First-principles data

According to r2SCAN on an unrelaxed geometry taken from a crystal, gaseous Mn(C12H28NP2S2)2 (C12H28NP2S2 has SMILES CC(C)P(=S)(N=P([S-])(C(C)C)C(C)C)C(C)C) (derived from the crystal (space group P-1, 2 formula units per primitive cell)) has an energy of the S = 3/2 state relative to the S = 5/2 state of 174 kJ mol⁻¹ and an energy of the S = 1/2 state relative to the S = 5/2 state of 220 kJ mol⁻¹.